DFT results

CdK2SiSe4 [No. 121]
functional: WC
volume: 31.5 Å³ per atom

columbium, strained +5.4% in shear between [110] and [001]
functional: PBEsol
remark: doubtful: the k-mesh, or the interpolation on it, may be too coarse
energy relative to the unstrained cell: 3.086 meV/atom
shear stress: 0.937 GPa